| Formula | Space group | Theory | Remark | ε_∞ (isotropic average) | Mean long-wavelength refractive index |
|---|---|---|---|---|---|
| PbTiBa2O6 | Amm2, no. 38 | DFT (PBEsol) | doubtful | 5.884 | 2.426 |